Computed values

r²SCAN predicts that a neutral Zn self-interstitial (Zn$_\text{i}$) in SSe$_3$Zn$_4$ (P$\bar{4}$3m, no. 215) (32-atom cell) has a displacement d$_{max}$ of the most displaced host atom of 0.120 angstrom.
r²SCAN gives a neutral vacant Hf site (Va$_\text{Hf}$) (site 1 of 2) in Hf$_3$MnN (Cmcm, no. 63) (30-atom cell) a displacement d$_{max}$ of the most displaced host atom of 0.241 angstrom.
r²SCAN gives a neutral P self-interstitial (P$_\text{i}$) in As$_3$In$_6$PSb$_2$ (P$\bar{4}$m2, no. 115) (24-atom cell) a displacement d$_{max}$ of the most displaced host atom of 1.137 angstrom.
r²SCAN gives a neutral vacant Pt site (Va$_\text{Pt}$) (9-fold site) in Ca$_3$Pt$_4$Si$_2$ (C2/m, no. 12) (27-atom cell) a displacement d$_{max}$ of the most displaced host atom of 0.270 angstrom.
r²SCAN gives neutral H in an interstitial position (H$_\text{i}$) in Al$_5$As$_6$Ga$_3$P$_2$ (R3m, no. 160) (48-atom cell) a displacement d$_{max}$ of the most displaced host atom of 0.222 angstrom.
r²SCAN gives neutral C in an interstitial position (C$_\text{i}$) in BiCu$_6$O$_8$ (Fm$\bar{3}$m, no. 225) (30-atom cell) a displacement d$_{max}$ of the most displaced host atom of 3.234 angstrom.
r²SCAN predicts that a neutral Tl self-interstitial (Tl$_\text{i}$) in IMgO$_6$Tl (P312, no. 149) (27-atom cell) has a displacement d$_{max}$ of the most displaced host atom of 1.917 angstrom.
r²SCAN gives a neutral Ne interstitial in Y8SiAs4S3 (R-3m) (32-atom cell) a displacement d$_{max}$ of the most displaced host atom of 0.188 angstrom.
r²SCAN gives a neutral Ga interstitial in chalcopyrite CuGaTe2 (I-42d) (32-atom cell) a displacement d$_{max}$ of the most displaced host atom of 0.236 angstrom.
r²SCAN gives a neutral Y self-interstitial (Y$_\text{i}$) in Ga$_3$Y (Pm$\bar{3}$m, no. 221) (32-atom cell) a displacement d$_{max}$ of the most displaced host atom of 0.708 angstrom.
PBEsol predicts that a neutral Ga interstitial in Zr4PtGa3 (Pmm2) (32-atom cell) has a displacement d$_{max}$ of the most displaced host atom of 0.470 angstrom.
r²SCAN gives a neutral B interstitial in T2-Ta5B2Si (I4/mcm) (32-atom cell) (remark: doubtful: the result may have an error that comes from the set-up or the analysis) a displacement d$_{max}$ of the most displaced host atom of 1.547 angstrom.
r²SCAN predicts that a neutral vacant Se site (Va$_\text{Se}$) (site 3 of 4) in BeCd$_4$SSe$_4$ (R3m, no. 160) (40-atom cell) has a displacement d$_{max}$ of the most displaced host atom of 0.581 angstrom.
r²SCAN predicts that a neutral Sr self-interstitial (Sr$_\text{i}$) in Al$_2$Cu$_4$HfSr (P$\bar{6}$m2, no. 187) (32-atom cell) has a displacement d$_{max}$ of the most displaced host atom of 0.381 angstrom.
r²SCAN predicts that neutral O in an interstitial position (O$_\text{i}$) in GeSi$_{12}$Sn (R3m, no. 160) (56-atom cell) has a displacement d$_{max}$ of the most displaced host atom of 0.375 angstrom.
r²SCAN predicts that a neutral Li interstitial in AgNCO (R3m) (32-atom cell) has a displacement d$_{max}$ of the most displaced host atom of 3.372 angstrom.
r²SCAN predicts that a neutral Cu self-interstitial (Cu$_\text{i}$) in CaCu$_2$Mg$_2$ (I4/mmm, no. 139) (25-atom cell) has a displacement d$_{max}$ of the most displaced host atom of 0.613 angstrom.
r²SCAN predicts that a neutral vacant O site (Va$_\text{O}$) (site 1 of 7) in lithium chromium diphosphate (P2$_1$, no. 4) (44-atom cell) has a displacement d$_{max}$ of the most displaced host atom of 0.278 angstrom.
r²SCAN gives a neutral O self-interstitial (O$_\text{i}$) in BaBiO$_6$Pt (P312, no. 149) (27-atom cell) a displacement d$_{max}$ of the most displaced host atom of 0.691 angstrom.
HSE06 predicts that a neutral vacant Ba site (Va$_\text{Ba}$) in Ba$_2$BiNbO$_6$ (R$\bar{3}$, no. 148) (30-atom cell) has a displacement d$_{max}$ of the most displaced host atom of 0.286 angstrom.
r²SCAN gives a neutral Zr self-interstitial (Zr$_\text{i}$) in Al$_8$CoZr$_2$ (P4/mmm, no. 123) (33-atom cell) a displacement d$_{max}$ of the most displaced host atom of 0.449 angstrom.
r²SCAN predicts that neutral H in an interstitial position (H$_\text{i}$) in BaBiO$_6$Os (P312, no. 149) (27-atom cell) has a displacement d$_{max}$ of the most displaced host atom of 0.688 angstrom.
r²SCAN gives a neutral H interstitial in Y8GeAs3Te3 (R-3m) (30-atom cell) a displacement d$_{max}$ of the most displaced host atom of 0.143 angstrom.
r²SCAN predicts that neutral H in an interstitial position (H$_\text{i}$) in FeNi$_2$ (P$\bar{6}$2m, no. 189) (27-atom cell) has a displacement d$_{max}$ of the most displaced host atom of 0.047 angstrom.